Within DFT-r2SCAN, tetragonal Ca2Pt4GaGe3 (space group P-4m2) is found to have an interband ε2 (0.5 eV) of 89, an interband ε2 (0.75 eV) of 57, an interband ε2 (1 eV) of 40, an interband ε2 (1.25 eV) of 25, an interband ε2 (1.5 eV) of 20 and an interband ε2 (2 eV) of 13.